Within ωB97M-V//ωB97X-D3(BJ), gaseous BMeI2 (name: diiodo(methyl)borane) is found to have a B 2p AO contribution to the excess-electron MO (optimized anion) of 47 %, an I 5p AO contribution to the excess-electron MO (optimized anion) of 22 %, a B 2s AO contribution to the excess-electron MO (optimized anion) of 13 %, a H 1s AO contribution to the excess-electron MO (optimized anion) of 5 %, a weight of the relaxed anion's excess-electron orbital outside the span of the occupied free-atom shells of 12 % and an RMS radius of the excess-electron orbital in the relaxed anion of 2.1 Å.